Calculated properties

| compound | system | theory | remark | result |
|---|---|---|---|---|
| the aqueous cleavage of the Si-O bond of Si(NH2)2(OH)-OSiH3 (a cluster model of silicon oxynitride) by OH⁻ with N(CH3)4⁺ | 3 further explicit waters, etchant at 1 mol/L, its parts already together, associative path | ωB97M-V/C-PCM//B3LYP-D4 | this method missed its lab check | relative Gibbs energy of the pre-reactive complex (25 °C, separated reactants as zero) -2.6 kJ mol⁻¹; free energy of the Si–O bond-forming transition state TS1 relative to the isolated reactants at 25 °C 40.8 kJ mol⁻¹; relative Gibbs energy of the intermediate adduct (25 °C, separated reactants taken as zero) 6.9 kJ mol⁻¹; ΔG‡(TS2) with respect to the separated reactants for Si–O bond scission at 25 °C 36.5 kJ mol⁻¹; free energy of the product complex with respect to the isolated reactants at 25 °C -10.6 kJ mol⁻¹ |
| H₃PO₄-induced cleavage of the Sn-O bond in the Sn(OH)₃-OZn(OH)(H₂O)₂ cluster model of an In, Ga, Zn or Sn oxide (e.g. IGZO or ITO), in aqueous solution | 3 extra explicit H2O, [etchant] = 1 M, incoming ligand coordinates to the metal first | ωB97M-V/C-PCM//B3LYP-D4 | this method missed its lab check; includes the metal's uptake of water; the metal may hold too few waters; forms with a further bridge, which can be much lower, were left out | relative Gibbs energy of the pre-reactive complex (25 °C, separated reactants as zero) -131.9 kJ mol⁻¹; free energy of the Sn–O bond-forming transition state TS1 relative to the isolated reactants at 25 °C -125.3 kJ mol⁻¹; Gibbs free energy at 25 °C of intermediate Int1 (after the metal binds a new ligand other than water, before bond cleavage) referenced to the infinitely separated reactants -175.0 kJ mol⁻¹; ΔG of the second intermediate vs. separated reactants (bond intact, new ligand other than H2O on the metal, 25 °C) -131.9 kJ mol⁻¹; ΔG(TS3, Sn–O cleavage) vs. separated reactants at 25 °C -131.9 kJ mol⁻¹; free energy of the product complex with respect to the isolated reactants at 25 °C -152.5 kJ mol⁻¹ |
| Ga-N bond breaking by HCl(aq) in GaN modeled as a Ga(OH)₂(H₂O)-NHGa(OH)₂(H₂O) cluster | 3 additional explicit water molecules, 1 M preassociated etchant, incoming ligand binds to the metal first | PBE0-D3(BJ)/SMD//B3LYP-D4 | this method missed its lab check; includes the metal's uptake of water; the metal may hold too few waters; forms with a further bridge, which can be much lower, were left out | relative Gibbs energy of the pre-reactive complex (25 °C, separated reactants as zero) -31.6 kJ mol⁻¹ |
| aqueous Si-Si cleavage reaction between HF and the Si(SiH₃)(OH)₂-SiH₃ cluster model of silicon | 1 additional explicit water molecule(s), etchant 1 mol/L, associative pathway | DLPNO-CCSD(T)/CBS//B3LYP-D4 plus ωB97M-V/SMD solvation | this method missed its lab check | relative Gibbs energy of the pre-reactive complex (25 °C, separated reactants as zero) 24.1 kJ mol⁻¹; G(TS1) − ΣG(isolated reactants) at 25 °C (Si–F bond formation and 2 H transfers) 85.5 kJ mol⁻¹; relative Gibbs energy of the intermediate adduct (25 °C, separated reactants taken as zero) 59.3 kJ mol⁻¹; relative Gibbs free energy of transition state 2 at 25 °C (Si–Si bond cleavage and H transfer, separated reactants taken as zero) 101.5 kJ mol⁻¹; free energy of the product complex with respect to the isolated reactants at 25 °C -113.2 kJ mol⁻¹ |